First-principles data

According to GGA-PBEsol, the band of the antisymmetric Si-O stretch of O bonded to two Si (one mode per cell) at the reacting site after the step O-H* + SiPh(OMe)3 → O-SiPh(OMe)2* + MeOH on OH-terminated α-cristobalite SiO₂(101) with 4.9 single Si-OH groups per nm² (supercell cross-section 1.6 nm²) (remark: the product may have lower forms) has a mean bond distance of the stretching bonds of 1.622 Å.
At the rev-vdW-DF2 level, the band of the symmetric Si-Cl stretch of Cl bonded to Si (one mode per cell) at the reacting site after the step SiH2Cl2(g) → SiHCl2* + H* (at two bonded surface atoms (bare Ge and bare Ge)) on otherwise hydrogen-covered silicon (110) face (supercell cross-section 1.3 nm²) (remark: the product may have lower forms) shows a mean bond distance of the stretching bonds of 2.074 Å.